cobalt on the Si sublattice at the Σ11 (113)[1-10] symmetric tilt grain boundary in fluorite CoSi2 (1.07 solute atoms per nm²) was studied in DFT (r2SCAN) (remark: not checked against measurements), where its minimum E_seg with respect to an equivalent bulk CoSi2 site (negative if bound) equals -0.90 eV.